Simulation summary

| Compound | Space group | Case | Functional | Lattice contribution to the thermal conductivity parallel to a [W m-1 K-1] | Lattice contribution to the b-axis thermal conductivity [W m-1 K-1] | c-axis lattice thermal conductivity [W m-1 K-1] |
|---|---|---|---|---|---|---|
| BaMg₂Bi₂ | #164 | at 600 K | r²SCAN+rVV10 | 3.1 | 3.1 | 2.9 |